Within DFT (r2SCAN), a Ga atom (neighbours O at 1.86, 1.88, 1.95 and 2.17 Å; H at 1.67 Å; nearest metal Ga at 2.94 Å; 1.67 Å from the defect) at an O vacancy holding one H (charge -1; as H on metal; the missing O was bonded to 3 Ga; nearest metals Ga at 1.9 Å, Ga at 2.0 Å, Ga at 2.2 Å, Ga at 3.0 Å and Ga at 3.2 Å) in Ga2O3 in the amorphous state (remark: not checked against measurements; a learned potential made the glass; metals trap two of the electrons; without the cell's charged background, about 0.2 eV higher per unit of positive charge; with the core hole its sign may differ) is found to have an initial-state Ga 1s binding-energy shift (relative to its element's mean in the defect-free film) of -0.03 eV and an initial-state Ga 1s binding-energy shift (relative to the same atom without the defect) of 0.14 eV.

A Ga atom (bonded to 4 O; 2.96 Å from the defect) at interstitial H (charge -1; as a hydroxyl; nearest metals Ga at 2.4 Å, Zn at 2.7 Å, Ga at 2.8 Å, Ga at 3.0 Å and Ga at 3.0 Å) in amorphous gallium zinc oxide with an atomic Ga:Zn ratio of 2:1 was studied in DFT (r2SCAN) (remark: not checked against measurements; a learned potential made the glass; metals trap two of the electrons; without the cell's charged background, about 0.2 eV higher per unit of positive charge; with the core hole its sign may differ), where its initial-state Ga 1s binding-energy shift (relative to its element's mean in the defect-free film) equals -0.24 eV and its initial-state Ga 1s binding-energy shift (relative to the same atom without the defect) equals -0.08 eV.

A Ga atom (bonded to 5 O; 3.47 Å from the defect) at an O vacancy holding one H (charge -1; as H on metal; the missing O was bonded to 2 In and 2 Ga; nearest metals Ga at 2.3 Å, In at 2.3 Å, Ga at 2.5 Å, In at 2.7 Å and Ga at 2.8 Å) in amorphous In-Ga oxide (In:Ga = 1:1) was studied in DFT (r2SCAN) (remark: not checked against measurements; a learned potential made the glass; it may ionize in a larger cell; metals trap two of the electrons, and in HSE06 such forms are almost never as stable as charge +1; without the cell's charged background, about 0.2 eV higher per unit of positive charge; with the core hole its sign may differ), where its initial-state Ga 1s binding-energy shift (relative to its element's mean in the defect-free film) equals 0.34 eV and its initial-state Ga 1s binding-energy shift (relative to the same atom without the defect) equals 0.09 eV.

Within DFT (r2SCAN), a Ga atom (bonded to 4 O; 3.83 Å from the defect) at an O vacancy holding one H (charge -1; as H on metal; the missing O was bonded to 2 In and 1 Zn; nearest metals In at 1.8 Å, In at 1.9 Å, Zn at 2.2 Å, Ga at 3.3 Å and Zn at 3.5 Å) in InGaZnO4 (amorphous, quench rate = 3 K/ps) (remark: not checked against measurements; a learned potential made the glass; it may ionize in a larger cell; metals trap two of the electrons, and in HSE06 such forms are almost never as stable as charge +1; without the cell's charged background, about 0.2 eV higher per unit of positive charge; with the core hole its sign may differ) is found to have an initial-state Ga 1s binding-energy shift (relative to its element's mean in the defect-free film) of 0.24 eV and an initial-state Ga 1s binding-energy shift (relative to the same atom without the defect) of 0.01 eV.